Computed values

formula	case	theory	remark	result
NH2/NH-terminated β-Si3N4(0001) (6.0 and 6.0 nm⁻², respectively)	reaction N-H* + BF3 → N-BF2* + HF (first ligand exchange), 1.50 nm² surface cell	r2SCAN+rVV10	-	E_HOMO − E_vac of the slab before the reaction step -4.24 eV; slab LUMO energy relative to vacuum before the reaction step -0.53 eV; Δμ⊥ per cell (TS minus unreacted surface, positive toward vacuum) -0.62 e Å
a-SiO2 with 4.1 F atoms/nm²	etch step (*O)3SiF + CHF3(g) → (*O)2SiF2 + *OCHF2 (CHF3 breaking the Si-O back bond), cleavage of the 1.64 Å bond of the Si initially coordinated by F at 1.56 Å and O at 1.61, 1.62 and 1.64 Å, cell area 1.45 nm²	r2SCAN+rVV10	one edge is a state of the slab's back; one patch of a glass that a learned potential made; one site of one small amorphous model; the surface is metastable, as it has a lower form	E_HOMO − E_vac of the slab before reaction -8.84 eV; lowest unoccupied level of the slab relative to the vacuum level before reaction -2.35 eV
hydroxylated α-Al2O3(0001), with 15.3 bridging OH per nm²	reaction O-H* + O-Zn(OH)* → (O)2Zn* + H2O (condensation; following O-H* + ZnMe2 → O-ZnMe* + CH4 and then O-ZnMe* + H2O → O-Zn(OH)* + CH4; the grafted Zn is bonded to one O and two OH of the surface), 1.37 nm² cell	r2SCAN+rVV10	-	E_HOMO − E_vac of the slab after the reaction step with any gaseous product removed -5.60 eV; lowest unoccupied energy level of the product slab with respect to vacuum, without any gaseous by-product -3.06 eV; shift in the cell's dipole toward the vacuum after the step and purge of any gaseous product, referenced to the pre-step surface 0.56 e Å